With PBE+U, we obtain for Li₄CrMnO₆ (C2/c) a net spin moment of 0.42 μB/atom.
With DFT-PBE, we obtain for Co5Ni2SiGe3 (P-6m2) (at 6 GPa) a net spin moment of 0.20 μB/atom.